Calculated properties

| crystal | symmetry | functional | remark | energy of formation [eV/atom] | expt. |
|---|---|---|---|---|---|
| CoPt3Ge2Si2 | #6 | vdW-DF-cx | - | -0.51 | - |
| intermetallic BaAu3Ga4 | #123 | DFT (PBE) | - | -0.47 | - |
| CsRbSn2Cl6 | P4/mmm | DFT (PBEsol) | - | -1.46 | - |
| intermetallic Co2Ag | #140 | PET-OMat-S (machine-learned potential) | - | 0.76 | - |
| ZrTiGeSi3 | C2 | DFT (PBE) | - | -0.49 | - |
| Sn4S2SeTe | Pm | rev-vdW-DF2 | - | -0.46 | - |
| TaTiWC3 (tantalum titanium tungsten carbide) | #107 | PET-OMat-S (machine-learned potential) | - | -0.49 | - |
| SrLaGaO4 (strontium lanthanum gallate) | #107 | DFT (PBE) | - | -2.75 | - |
| SrCu2Al2O6 (strontium copper aluminum oxide) | #140 | WC | - | -1.84 | - |
| NiAs-type molybdenum mononitride | #194 | DFT (PBEsol) | - | -0.64 | MoN (phase not stated): formation enthalpy -70 kJ/mol |
| intermetallic Ni7Al2Sn2 | #187 | r2SCAN meta-GGA | doubtful: it includes the strain energy of another functional's geometry | -0.25 | - |
| orthorhombic perovskite barium titanate | - | r2SCAN meta-GGA | - | -3.40 | BaTiO3 (P4mm): formation enthalpy -1659.8 kJ/mol (298 K) |